A (100)-oriented surface of tetragonal CuTaTi (#129) (9.5-Å-thick slab) was studied in r2SCAN+D3(BJ), where its calculated band gap equals 0.00 eV.

A (100) film of Ta4Ga2C (about 7 Å thick (on the ordered crystal's own axes), with Zr for the outermost Ta) was studied in DFT-HSE06, where its calculated band gap equals 0.00 eV.

A (101)-oriented surface of tetragonal ordered Mg0.8Zn0.2Y (#123) (10.8-Å-thick slab) was studied in HSE12, where its calculated band gap equals 0.00 eV.

Within DFT-PBEsol, a (100)-oriented surface of orthorhombic BiBa4I5 (#71) (7.7-Å-thick slab) is found to have a calculated band gap of 0.00 eV.

A (100)-oriented surface of tetragonal HgPtCs2Br6 (#139) (15.6-Å-thick slab) was studied in DFT-HSE06, where its calculated band gap equals 2.11 eV.

Within DFT-PBEsol, a (11-20)-oriented surface of rhombohedral PtCo2Ir (#166) (13.2-Å-thick slab) is found to have a calculated band gap of 0.00 eV.

A (100) film of Mg2LaSnGe (about 9 Å thick, with Al for the outermost Mg) was studied in DFT-HSE06, where its calculated band gap equals 0.00 eV.

Within DFT-HSE06, a (100)-oriented surface of tetragonal In2PdRhLa (#129) (4.5-Å-thick slab) is found to have a calculated band gap of 0.00 eV.

Within DFT-PBEsol, a (100)-oriented surface of orthorhombic Ca2GeP2 (#36) (3.8-Å-thick slab) is found to have a calculated band gap of 1.05 eV.

Within DFT-HSE06, monoclinic Mg6Se4TeS (#8) is found to have a calculated band gap of 2.78 eV.

A (100)-oriented surface of tetragonal NiRh2Ta (#139) (5.8-Å-thick slab) was studied in DFT-r2SCAN, where its calculated band gap equals 0.00 eV.

Within TASK, the (110) surface of ZrNH (F-43m) (8.8 Å film) is found to have a calculated band gap of 2.26 eV.